Calculated properties

(0001) face of beta-Si3N4 bearing 6.0 NH2 and 6.0 NH species per square nanometre, surface N atom (bonded to H and Si, and to Hf of the adsorbate; donating an H bond to N; 0.1 Å above the adsorbate-free surface's top heavy atom) beside the adsorbed product of the step N-H* + HfCp(NMe2)3 → N-Hf(C5H5)(NMe2)2* + HNMe2, 0.67 nm⁻² coverage by r2SCAN+rVV10 (remark: the product may have lower forms) => bond distance R(N–H) 1.02 angstrom, bond distance R(N–Si) 1.73 angstrom, bond length between surface N and adsorbate Hf 2.06 angstrom, H···N hydrogen-bond length (as donor) 2.09 angstrom
amorphous SiO2 with 4.1 Si-CH3 per nm², N atom (in a molecule with no bond to the surface; bonded to H, C and N; donating an H bond to O) of intact adsorbed 1,2,4-triazole, coverage 0.69 per nm² by r2SCAN+rVV10 (remark: one small patch, and a learned potential made the glass) => bond distance R(N–H) 1.01 angstrom, bond distance R(N–C) 1.34 angstrom, interatomic distance between bonded N atoms 1.35 angstrom, H···O hydrogen-bond length (as donor) 2.25 angstrom, height above the topmost non-hydrogen atom of the adsorbate-free surface -3.6 angstrom